Calculated properties

[DFT-PBEsol] Ta (tantalum) in Im-3m, Ta-site Si impurity at the edge dislocation (b = 1/2⟨111⟩), slip vector 1/2⟨111⟩ on (110), line sense along ⟨112⟩, one defect per 8.0 Å of dislocation length: distance between Si and its closest neighboring atom at the core = 2.53 angstrom, Löwdin charge on Si at the dislocation core = -0.26 e, lowest-energy site to core center distance = 0.8 angstrom, excess Voronoi cell volume at its preferred segregation site in the solute-free core = -2.7 %
[DFT-PBEsol] Ti in P63/mmc, Si on Ti's site at the prismatic ⟨a⟩ edge dislocation, Burgers vector 1/3⟨11-20⟩, line along [0001], glide plane (1-100), one defect per 9.2 Å of line: d_NN(Si) in the bulk = 2.77 angstrom, Löwdin atomic charge on Si (bulk) = -0.66 e
[DFT-r2SCAN] NiAl (nickel monoaluminide) in Pm-3m, Si_Ni at the (112) APB, rigid-body shift (1/2)[11-1]: nearest-neighbour distance of Si at the site closest to the fault plane = 2.286 angstrom, Bader charge on Si in the bulk-like region far from the fault = -1.80 e, shortest bond length of Si in the bulk-like region away from the fault = 2.557 angstrom, relaxation volume Ω_rel in the bulk-like region distant from the fault = 4.4 Å^3
[DFT-PBEsol] Ir (iridium) in Fm-3m, Ir-site Si impurity at the 60° dislocation (b = 1/2⟨110⟩), slip vector 1/2⟨110⟩ on (111), line sense along ⟨110⟩, one defect per 8.1 Å of dislocation length: d_NN(Si) in the bulk = 2.67 angstrom, Löwdin atomic charge on Si (bulk) = -0.21 e